Computed values

We ran r2SCAN ΔSCF on r2SCAN+rVV10 geometries on an N atom (in C10H31N5Ta; bonded to H, 2 C and Ta; donating an H bond to O) of reacted Ta(NMe2)5 (turned into C10H31N5Ta (with H from the slab, on Hf and O)) on hydroxylated m-HfO2(-111) with terminal and bridging OH coverages of 2.3 and 2.3 nm⁻² (coverage 0.76 per nm²) (remark: not checked against measurements; other products may be lower) and found that its core-level N 1s binding-energy shift (relative to N bonded to 2 C and Ta in gaseous Ta(NMe2)5, the mean over its unlike such atoms) is 1.76 eV, its initial-state part of the N 1s shift (relative to N bonded to 2 C and Ta in gaseous Ta(NMe2)5, the mean over its unlike such atoms) is 2.05 eV and its final-state (screening) part of the N 1s shift (relative to N bonded to 2 C and Ta in gaseous Ta(NMe2)5, the mean over its unlike such atoms) is -0.29 eV.
We ran r2SCAN on HSE06 geometries on a nearest-neighbor Zn_Si–Va_Si pair in diamond cubic silicon (Fd-3m) (charge -1, spin 1/2, about Cs symmetry, nucleus: Si with 3 Si at 2.36 to 2.41 Å and 1 Zn at 2.76 Å, 3.62 Å from the atom with the most spin, mean of 2 alike) and found that its Voronoi atomic spin population ρ is 0.052 electrons.
We ran HSE06 ΔSCF on r2SCAN+rVV10 geometries on an O atom (bonded to C, and to Zr of the surface; accepting an H bond from O) of intact adsorbed HCOOH on hydroxylated monoclinic ZrO2(-111), with 4.5 bridging OH per nm² (coverage 0.75 per nm²) (remark: its lab check passed, but had no case like this; at best metastable, as a reacted form is lower; a bond of the surface opens) and found that its O 1s core-electron binding energy (CEBE) from the adsorbate-free substrate's vacuum level on a scale anchored to one measured line is 535.72 eV and its O 1s relative binding energy (substrate line set to zero) is 1.08 eV.
We ran r2SCAN ΔSCF on a nearest-neighbor Ge_Al–N_i pair in wurtzite aluminum nitride (P63mc) (charge 0, atom: Al with 5 N at 1.91 to 2.03 Å, 2.0 Å from the defect) (remark: such values missed their lab check, which had only other elements) and found that its Al 2p BE shift vs. pristine crystal is 0.11 eV, its initial-state contribution to the Al 2p core-level shift relative to the perfect crystal is 0.18 eV and its core-hole screening component of the aluminum 2p XPS chemical shift vs. the defect-free crystal is -0.07 eV.